Calculated properties

Crystal; Case; Method; Remark; Result
Si3Ge (P-4m2) with As on 4.17% of the Si sites (1.5×10²¹ cm⁻³); ordered alloy, periodic array of neutral dopants, site beside 2 Si and 2 Ge, at the undoped r2SCAN lattice, site symmetry mm2, no spin-orbit coupling; LAK on r²SCAN geometries; "the same calculation in HSE06 missed its lab check; another form is close in energy, and other methods may prefer it"; "conductivity effective mass along c (pristine host, rigid-band model, same electron density) 0.508 m0; optical effective mass normal to c of the undoped host at the same electron density in the rigid-band approximation 0.457 m0"
P-doped 4H-SiC (P6₃mc, 1.0×10²¹ cm⁻³, 2.08% of Si sites substituted); dopants: neutral and periodic, site: quasi-cubic, neighbors: 4 C, lattice: undoped r2SCAN, site symmetry: 3m, SOC: off; TASK on r²SCAN geometries; "the same calculation in HSE06 missed its lab check; another form is close in energy, and other methods may prefer it"; "conductivity effective mass along c (pristine host, rigid-band model, same electron density) 0.554 m0; optical effective mass normal to c of the undoped host at the same electron density in the rigid-band approximation 0.371 m0"
Si3Ge:As (P-4m2, [As] = 7.5×10²⁰ cm⁻³, 6.25% of Ge sites); chemically ordered alloy, periodic neutral impurities, r2SCAN lattice of the undoped host, spin-orbit coupling neglected; HSE06 on r²SCAN geometries; this method missed its lab check; "conductivity effective mass along c (pristine host, rigid-band model, same electron density) 0.414 m0; optical effective mass normal to c of the undoped host at the same electron density in the rigid-band approximation 0.443 m0"
Nb-doped InGaZnO4 (R3m, 25% of Zn sites substituted, 3.1×10²¹ cm⁻³); crystalline, Ga and Zn in distinct layers, ordered neutral dopants, lattice constants fixed at pristine r2SCAN values, SOC neglected; HSE06 on r²SCAN geometries; this method missed its lab check; "conductivity effective mass along c (pristine host, rigid-band model, same electron density) 1.05 m0; optical effective mass normal to c of the undoped host at the same electron density in the rigid-band approximation 0.532 m0"
ZnO:I (P63mc, [I] = 1.2×10²¹ cm⁻³, 2.78% of O sites); periodic neutral impurities, r2SCAN lattice of the undoped host, spin-orbit coupling neglected; TASK on r²SCAN geometries; the same calculation in HSE06 missed its lab check; "conductivity effective mass along c (pristine host, rigid-band model, same electron density) 0.447 m0; optical effective mass normal to c of the undoped host at the same electron density in the rigid-band approximation 0.467 m0"
GaN (P63mc) with Si on 2.08% of the Ga sites (9.2×10²⁰ cm⁻³); periodic array of neutral dopants, at the undoped r2SCAN lattice, no spin-orbit coupling; HSE06 on r²SCAN geometries; this method missed its lab check; "conductivity effective mass along c (pristine host, rigid-band model, same electron density) 0.376 m0; optical effective mass normal to c of the undoped host at the same electron density in the rigid-band approximation 0.423 m0"
InGaZnO4 (R3m) with Sc on 25% of the Zn sites (3.1×10²¹ cm⁻³); crystal with Ga and Zn in separate layers, periodic array of neutral dopants, at the undoped r2SCAN lattice, no spin-orbit coupling; DFT (r2SCAN); the same calculation in HSE06 missed its lab check; "conductivity effective mass along c (pristine host, rigid-band model, same electron density) 1.01 m0; optical effective mass normal to c of the undoped host at the same electron density in the rigid-band approximation 0.561 m0"
SnO2 (space group P42/mnm) with 3.12% of the Sn atoms replaced by Ta (8.6×10²⁰ cm⁻³); periodic neutral impurities, r2SCAN lattice of the undoped host, spin-orbit coupling neglected; TASK on r²SCAN geometries; the same calculation in HSE06 missed its lab check; "conductivity effective mass along c (pristine host, rigid-band model, same electron density) 0.343 m0; optical effective mass normal to c of the undoped host at the same electron density in the rigid-band approximation 0.415 m0"
Ge-doped InGaZnO4 (R3m, 25% of Ga sites substituted, 3.1×10²¹ cm⁻³); crystalline, Ga and Zn in distinct layers, ordered neutral dopants, lattice constants fixed at pristine r2SCAN values, SOC neglected; LAK on r²SCAN geometries; the same calculation in HSE06 missed its lab check; "conductivity effective mass along c (pristine host, rigid-band model, same electron density) 0.960 m0; optical effective mass normal to c of the undoped host at the same electron density in the rigid-band approximation 0.555 m0"
Si3Ge:Ga (P-4m2, [Ga] = 3.8×10²⁰ cm⁻³, 3.12% of Ge sites); chemically ordered alloy, periodic neutral impurities, r2SCAN lattice of the undoped host, spin-orbit coupling neglected; TASK on r²SCAN geometries; the same calculation in HSE06 missed its lab check; "optical effective mass along c of the undoped host in the rigid-band approximation at the same hole concentration 0.293 m0; optical mass for E ⊥ c in the rigid-band model of the undoped crystal at matched hole density 0.296 m0"
Ta-doped InGaZnO4 (R3m, 25% of In sites substituted, 3.1×10²¹ cm⁻³); crystalline, Ga and Zn in distinct layers, ordered neutral dopants, lattice constants fixed at pristine r2SCAN values, SOC neglected; TASK on r²SCAN geometries; "the same calculation in HSE06 missed its lab check; dopant states pin the Fermi level, so the carrier count is an estimate"; "conductivity effective mass along c (pristine host, rigid-band model, same electron density) 1.06 m0; optical effective mass normal to c of the undoped host at the same electron density in the rigid-band approximation 0.513 m0"
Sn-doped InGaZnO4 (R3m, 25% of In sites substituted, 3.1×10²¹ cm⁻³); crystalline, Ga and Zn in distinct layers, ordered neutral dopants, lattice constants fixed at pristine r2SCAN values, SOC neglected; HSE06 on r²SCAN geometries; this method missed its lab check; "conductivity effective mass along c (pristine host, rigid-band model, same electron density) 1.05 m0; optical effective mass normal to c of the undoped host at the same electron density in the rigid-band approximation 0.532 m0"
GaN:Zn (P63mc, [Zn] = 1.2×10²¹ cm⁻³, 2.78% of Ga sites); periodic neutral impurities, r2SCAN lattice of the undoped host, spin-orbit coupling neglected; DFT (r2SCAN); the same calculation in HSE06 missed its lab check; "optical effective mass along c of the undoped host in the rigid-band approximation at the same hole concentration 1.46 m0; optical mass for E ⊥ c in the rigid-band model of the undoped crystal at matched hole density 1.44 m0"
InGaZnO4 (R3m) doped with zirconium to 7.7×10²⁰ atoms/cm³ (6.25% of the indium sites); crystalline, Ga and Zn in distinct layers, ordered neutral dopants, lattice constants fixed at pristine r2SCAN values, SOC neglected; LAK on r²SCAN geometries; the same calculation in HSE06 missed its lab check; "conductivity effective mass along c (pristine host, rigid-band model, same electron density) 0.400 m0; optical effective mass normal to c of the undoped host at the same electron density in the rigid-band approximation 0.391 m0"
4H-SiC (P63mc) with P on 0.781% of the C sites (3.8×10²⁰ cm⁻³); periodic array of neutral dopants, site beside 4 Si (quasi-cubic), at the undoped r2SCAN lattice, site symmetry 3m, no spin-orbit coupling; LAK on r²SCAN geometries; "the same calculation in HSE06 missed its lab check; another form is close in energy, and other methods may prefer it"; "conductivity effective mass along c (pristine host, rigid-band model, same electron density) 0.460 m0; optical effective mass normal to c of the undoped host at the same electron density in the rigid-band approximation 0.405 m0"
2H-MoS2 (P63/mmc) with P on 1% of the S sites (3.7×10²⁰ cm⁻³); bulk layered crystal, periodic array of neutral dopants, at the undoped r2SCAN+rVV10 lattice, no spin-orbit coupling; r²SCAN on r²SCAN+rVV10 geometries; the same calculation in HSE06 missed its lab check; "optical effective mass along c of the undoped host in the rigid-band approximation at the same hole concentration 0.913 m0; optical mass for E ⊥ c in the rigid-band model of the undoped crystal at matched hole density 0.734 m0"